Simulation summary

HSE06 ΔSCF on r2SCAN+rVV10 geometries gives a surface O atom (bonded to Hf, and to Sn of the adsorbate; accepting an H bond from O; level with the adsorbate-free surface's top heavy atom) beside the adsorbed product of the step O-Sn(NMe2)3* + H2O → O-Sn(NMe2)2(OH)* + HNMe2 (earlier: Sn(NMe2)4 binds at O-H and loses NMe2 as HNMe2) on hydroxylated m-HfO$_{2}$($\bar{1}$11) with terminal and bridging OH coverages of 2.3 and 2.3 nm⁻² (adsorbate coverage of 0.76 per nm²) (remark: its lab check passed, but had no case like this; the product may have lower forms) a core-level O 1s binding energy (from the vacuum level of the adsorbate-free surface, calibrated to one measured line) of 534.91 eV and a core-level O 1s binding-energy shift (relative to the substrate's own line) of -0.28 eV.

RPBE//r2SCAN+rVV10 predicts that the removal of one surface atom as SiBr2(g) on initially unpassivated silicon (111), 2×2 adatom model with rest atoms, after adsorbing 15.6 bromine atoms per nm² (1.53 nm² surface cell) (remark: not checked against measurements; a rebuilt layer, which a real surface needn't reach; an upper bound) has a removal energy (at the easiest site found, with any ligands taken from the surface) of 0.94 eV.

r2SCAN gives an O atom (bonded to 1 In and 2 Ga at 1.85 to 2.15 Å) in a-InGaZnO (In:Ga:Zn = 1:3:2) (defect-free quenched configuration #6) (remark: such values missed their lab check; a learned potential made the glass) a quadrupole coupling C_Q of ¹⁷O of 4.90 MHz and a field-gradient asymmetry η of 0.69.

PBEsol gives the band of the O-H stretch of weakly hydrogen-bonded OH bonded to Si (the lower in wavenumber of 2 such; 2 modes per cell) at the reacting site before the step O-H* + HfI4 → O-HfI3* + HI on α-cristobalite SiO2(101) with 4.9 single silanols per nm² (1.6 nm² cell) (remark: such values missed their lab check in r2SCAN+rVV10) a harmonic wavenumber (intensity-weighted mean) of 3492 cm-1.

r2SCAN predicts that fcc Ir symmetric tilt Σ5 (310)/[001] GB with Zn solute (one solute per 0.94 nm² of boundary area) (remark: not checked against measurements) has a free-surface segregation energy from a substitutional site in bulk Ir (negative if bound) (solute left where the cleavage finds it) of -0.73 eV.

PBEsol on HSE06 geometries predicts that C replacing N paired with Ga replacing Al ($\mathrm{C_{N}}$–$\mathrm{Ga_{Al}}$) in 2H-AlN (charge 0, spin 1/2, about C1 symmetry, nucleus: Al with 3 N at 1.87 to 1.89 Å and 1 C at 2.04 Å, 2.04 Å from the atom with the most spin) has a quadrupole coupling eQVzz/h of ²⁷Al of 8.56 MHz and a net spin on the atom (in its Voronoi cell) of 0.074 electrons.

transition-state theory on r2SCAN+rVV10 predicts that a single Nb adatom at a close-packed step on the Pt(100) surface (remark: this method missed its lab check on barriers; the adatom is metastable, as it's lower once it enters or rearranges the surface; the program warned about an electronic state) has a rate per path of hopping on the terrace (25 °C) of 6.9e-20 s⁻¹, a rate per path of hopping on the terrace (100 °C) of 1.6e-13 s⁻¹, a rate per path of hopping on the terrace (250 °C) of 3e-06 s⁻¹ and a rate per path of hopping on the terrace (400 °C) of 0.031 s⁻¹.

r2SCAN gives a Ga atom (bonded to 5 O; 2.62 Å from the defect) at interstitial H (charge +1; as a hydroxyl; nearest metals Ga at 2.4 Å, Ga at 2.4 Å, Ga at 2.6 Å, Ga at 2.7 Å and Ga at 3.4 Å) in a-Ga$_{2}$O$_{3}$ (remark: not checked against measurements; a learned potential made the glass; without the cell's charged background, about 0.2 eV higher per unit of positive charge; with the core hole its sign may differ) an initial-state Ga 1s binding-energy shift (relative to its element's mean in the defect-free film) of 0.71 eV and an initial-state Ga 1s binding-energy shift (relative to the same atom without the defect) of 0.28 eV.

HSE06 ΔSCF on r2SCAN+rVV10 geometries predicts that a C atom (bonded to 3 C and Hf; one of 2 alike) of intact adsorbed Hf(MeCp)2Me(OMe) on amorphous Al2O3 with 7.2 OH per nm² (coverage 0.45 per nm²) (remark: its lab check passed, but had no case like this; one small patch, and a learned potential made the glass; the surface is metastable, as it has a lower form; a bond of the surface opens) has a core-level C 1s binding energy (from the vacuum level of the adsorbate-free surface, calibrated to one measured line) of 289.67 eV.

HSE06 predicts that interstitial H near the interface of HfO2 on GaAs(110) (5.4 Å into the amorphous HfO2 from interface 1, the upper (110) face of GaAs against HfO2, bonded to 1 O at charge +1, bonded to 2 Hf at charge -1) (remark: one site in one model; the H stays a proton, with its electrons on the stack's own atoms) has a net spin moment (charge state 0) of 1 μB, a length of the H atom's shortest bond, to O (charge state 0) of 0.981 Å, an intrinsic atomic orbital (IAO) charge of the H atom (charge state 0) of 0.36 e and a largest Hirshfeld spin of one atom, on Hf (charge state 0) of 0.38 μB.

HSE06 gives C on O's site next to Ti on Hf's site in HfZrO4 (Pc) (polar orthorhombic phase, Hf and Zr in alternate (001) planes, charge -1, spin 1/2, on the O site with 2 Hf and 1 Zr at a mean 2.11 Å, about C1 symmetry, nucleus: Hf with 6 O at 2.04 to 2.27 Å and 1 C at 2.25 Å, 2.25 Å from the atom with the most spin) (remark: this charge is never the stable one) a net spin on the atom (in its Voronoi cell) of 0.006 electrons and a net d spin on the atom (in its PAW sphere) of 0.002 electrons.

r2SCAN on HSE06 geometries gives substitutional Li ($\mathrm{Li_{C}}$) in cubic diamond (C) (charge +1, spin 1, about C3v symmetry, nucleus: C with 3 C at 1.51 Å and 1 Li at 2.24 Å, 2.78 Å from the atom with the most spin) (remark: may be spin-contaminated) a net spin on the atom (in its Voronoi cell) of -0.287 electrons.